Simulation summary

| formula | space group | case | theory | result |
|---|---|---|---|---|
| cubic potassium hexahydridoplatinate | Fm-3m | +1.2% (110) biaxial strain | WC | calculated smallest direct gap 4.055 eV |
| tetragonal NaLi2VO3 | P4_2/mnm | - | PBE+U | formation energy -2.02 eV/atom |